the reaction AlCpI* → AlI* + (Cp)* on Al/Rh-terminated RhAl(110) / rev-vdW-DF2 (remark: this method puts whole depositions too far uphill) / reaction energy (each species adsorbed separately): 0.07 eV
a-SiO2 with an OH site density of 4.1 sites/nm², reaction O-H* + AlMe2(OiPr) → O-AlMe2* + iPrOH (AlMe2(OiPr) = isopropoxodimethylaluminium), cell footprint 1.45 nm² / optB88-vdW//r2SCAN+rVV10 (remark: not checked against measurements; one patch of a glass that a learned potential made; the slab has a lower form) / reaction energy (from the separated reactants to the adsorbed products): -2.00 eV / reaction energy (from the separated reactants to the separated products): -1.08 eV / desorption energy of the gaseous product: 0.93 eV
otherwise H-covered 4H-SiC(000-1) with bilayer steps, reaction Br* + H* → HBr(g) (recombinative desorption) at two neighbouring atoms of a step's edge (Si-Br and Si-H), 2.62 nm² cell / ωB97M-V//r2SCAN+rVV10 (remark: not checked against measurements; a structure isn't fully relaxed; its electronic state is in doubt) / reaction energy (to the separated products): 4.60 eV / desorption energy of the gaseous product: 0.22 eV
reaction Mo(C6H6)(CO)3* → Mo(cyclo[CCHCHCHCHCH])(CO)3* + H* on Mo(110) precovered with 11.4 O per nm², 1.75 nm² of surface per periodic cell / optB88-vdW//rev-vdW-DF2 (remark: this method puts whole depositions too far uphill; the layer rearranges into a higher form than its reference, and a lower one may exist; the layer has a lower arrangement that the search missed) / reaction energy (each species adsorbed separately): 0.41 eV
F-terminated Si(100)-(2×1) (one F per dimer atom), etch step (*Si)SnF3 + F2(g) → *SiF + SnF4(g) (F2 breaking the last Sn-Si back bond; once the site has reacted with 2 F2; Sn in place of the reacting Si atom), computational cell spanning 1.18 nm² in the surface plane / rev-vdW-DF2//r2SCAN+rVV10 (remark: not checked against measurements; may include the relief of strain in an etched pit) / reaction energy (from the separated reactants to the separated products): -5.29 eV
elementary step SiH2N(CH3)2* + * → N(CH3)2* + SiH2* on Si-terminated TiSi2(111) in the C54 phase / rev-vdW-DF2 (remark: not checked against measurements) / reaction energy (each species adsorbed separately): 0.28 eV
CH3C(CH)O* + O* -> CH3C(C)O* + OH* on Co (0001) / r2SCAN+rVV10//rev-vdW-DF2 (remark: not checked against measurements) / reaction energy (each species adsorbed separately): 0.76 eV
bare Ru(0001) slab, reaction aniline → NHPh* + H* (by N-H scission), cell footprint 1.01 nm² / r2SCAN+rVV10 (remark: not checked against measurements) / reaction energy (from the separated reactants to the adsorbed products, with the surface annealed): -3.47 eV
IrF2* + H* -> IrF* + HF* on Ir (211) / rev-vdW-DF2 (remark: this method puts whole depositions too far uphill) / reaction energy (each species adsorbed separately): 0.04 eV
Co(CH2CHCH2)(CO)* dissociation to Co(CH2CHCH2)* + CO* on CoSi2(111)-Si / rev-vdW-DF2 (remark: this method puts whole depositions too far uphill) / reaction energy (each species adsorbed separately): -0.35 eV
reaction Ti(N(CH3)2)(NH2)(Cp)* → Ti(N(CH3)2)(Cp)* + NH2* on N/Ti-terminated TiN(100) / rev-vdW-DF2 (remark: this method puts whole depositions too far uphill) / reaction energy (each species adsorbed separately): 1.15 eV
the reaction CH3NCH* → CH3NC* + H* on Rh(111) / r2SCAN+rVV10//rev-vdW-DF2 (remark: not checked against measurements; the slab's lower magnetic state isn't used) / reaction energy (each species adsorbed separately): 0.04 eV
otherwise hydrogen-terminated Si(001) 2x1 surface, reaction SiH2(g) → SiH2* (addition to dangling bonds; the Si atom bridges the two sites) at the two atoms of one dimer (bare Ge and bare Ge), cell cross-section 2.36 nm² parallel to the surface / HSE06-D3(BJ)//r2SCAN+rVV10 (remark: not checked against measurements; a structure isn't fully relaxed) / reaction energy (from the separated reactants to the product, at the best site found): -3.41 eV
hydroxyl-covered α-Al2O3(0001) surface bearing 15.3 bridging OH groups nm⁻², reaction O-H* + (O)2Hf(NEtMe)2* → (O)3Hf(NEtMe)* + HNEtMe (later ligand exchange; following O-H* + Hf(NEtMe)4 → O-Hf(NEtMe)3* + HNEtMe and then O-H* + O-Hf(NEtMe)3* → (O)2Hf(NEtMe)2* + HNEtMe; the grafted Hf is bonded to two O and one OH of the surface), cell cross-section 1.37 nm² parallel to the surface / HSE06-D3(BJ)//r2SCAN+rVV10 (remark: not checked against measurements) / reaction energy (to the separated products): 0.09 eV / reaction energy (to the adsorbed products, before desorption): -0.89 eV / desorption energy of the gaseous product: 0.97 eV
H–O bond scission of OH* to H* + O* over the Si termination of Mo5Si3(110) / optB88-vdW//rev-vdW-DF2 (remark: not checked against measurements) / reaction energy (each species adsorbed separately): -0.72 eV
reaction tmeda* + O* → CH3N(CH3)CH2CHN(CH3)CH3* + OH* on Ni(111), tmeda: tetramethylethylenediamine / r2SCAN+rVV10//rev-vdW-DF2 (remark: not checked against measurements) / reaction energy (each species adsorbed separately): -0.20 eV